{"compound": "Fe3In2B2", "space_group": "Cmmm", "system": "spins ferromagnetic", "method": "GGA-PBEsol", "average DOS within approximately ±0.4 eV of the Fermi level [states/eV per atom]": 0.754, "spin polarization near the Fermi level [%]": -42.60, "maximum atom-resolved spin moment [Bohr magnetons]": 2.183}
{"compound": "Sr2CuNiO3Se", "space_group": "P4/nmm", "method": "SOGGA", "average DOS within approximately ±0.4 eV of the Fermi level [states/eV per atom]": 0.415, "spin polarization near the Fermi level [%]": 6.95, "maximum atom-resolved spin moment [Bohr magnetons]": 0.760}
{"compound": "TiHf2TaO8", "space_group": "C222", "method": "GGA-PBEsol", "remark": "not the ground state", "average DOS within approximately ±0.4 eV of the Fermi level [states/eV per atom]": 0.391, "spin polarization near the Fermi level [%]": 50.30, "maximum atom-resolved spin moment [Bohr magnetons]": 0.418}
{"compound": "Mg6SiGe3", "space_group": "Immm", "method": "GGA-PBEsol", "average DOS within approximately ±0.4 eV of the Fermi level [states/eV per atom]": 0.309, "energy relative to the Amm2 ordering [meV per atom]": -1.325}
{"compound": "ZrNbC2", "space_group": "P-3m1", "method": "GGA-PBEsol", "average DOS within approximately ±0.4 eV of the Fermi level [states/eV per atom]": 0.283, "Voigt–Reuss–Hill shear modulus [GPa]": 199.5, "isotropic Young's modulus in the Voigt–Reuss–Hill (VRH) scheme [GPa]": 482.3, "elastic tensor component C11 [GPa]": 531.0, "elastic tensor component C12 [GPa]": 132.4, "elastic tensor component C13 [GPa]": 163.5, "experiment": "Zr0.5Nb0.5C (alloy, Fm-3m): Young's modulus 451 GPa (before irradiation)"}
{"compound": "GeGa4STe6", "space_group": "P-3m1", "system": "at the lattice parameters of GeIn4STe6", "method": "LDA", "average DOS within approximately ±0.4 eV of the Fermi level [states/eV per atom]": 0.495}
{"compound": "HfCoGe", "space_group": "Pnma", "system": "(001) biaxial strain, ε = -1.2%", "method": "GGA-PBEsol", "remark": "doubtful: the average over energy may be far from the value at the Fermi level itself, and can even change the other way", "average DOS within approximately ±0.4 eV of the Fermi level [states/eV per atom]": 0.696}
{"compound": "Sn3Sb2Se6", "space_group": "P-31m", "system": "+1.5% shear strain between [11-20] and [0001]", "method": "HSE", "average DOS within approximately ±0.4 eV of the Fermi level [states/eV per atom]": 0.096}
{"compound": "SrLi2Y3S6", "space_group": "C2/m", "method": "LDA", "average DOS within approximately ±0.4 eV of the Fermi level [states/eV per atom]": 0.239}
{"compound": "Fe8S4TeSe3", "space_group": "I4mm", "system": "under uniaxial strain of +3.6% in the [100] direction", "method": "mBEEF", "average DOS within approximately ±0.4 eV of the Fermi level [states/eV per atom]": 0.580}
{"compound": "Ge5CdSe4Te2", "space_group": "Pmm2", "method": "r²SCAN", "average DOS within approximately ±0.4 eV of the Fermi level [states/eV per atom]": 0.323}
{"compound": "Ni2AuCuIn8", "space_group": "P422", "system": "+0.75% shear strain between [001] and [110]", "method": "GGA-PBEsol", "average DOS within approximately ±0.4 eV of the Fermi level [states/eV per atom]": 0.421, "energy difference ΔE with respect to the unstrained lattice [meV per atom]": 0.059, "σ_shear [GPa]": 0.121}